DFT results

Within r2SCAN, B1 Re3 [C2/m] (no spin) is found to have a shear modulus of 148 GPa and a Young's modulus of 392 GPa.
Within PBE, Mn1 Si1 Ta1 [P6̄2m] (no spin) is found to have a shear modulus of 99 GPa and a Young's modulus of 260 GPa.
Within r2SCAN+rVV10, CsAgC2 [P42/mmc] is found to have a shear modulus of 11 GPa and a Young's modulus of 29 GPa.
As1 Au1 Si1 [Cc] was studied in r2SCAN+rVV10, where its shear modulus equals 36.2 GPa and its Young's modulus equals 94.9 GPa.
Within r2SCAN, B1 Os1 Zr1 [Pnma] (no spin) is found to have a shear modulus of 97 GPa and a Young's modulus of 254 GPa.
Within r2SCAN, Gd1 Rb1 Se2 [R3̄m] is found to have a shear modulus of 24 GPa and a Young's modulus of 59 GPa.
Within r2SCAN, ReGaSi [P3212] is found to have a shear modulus of 146.5 GPa and a Young's modulus of 363 GPa.
Within r2SCAN, B1 Gd1 O3 [P2₁/c] is found to have a shear modulus of 50 GPa and a Young's modulus of 130 GPa.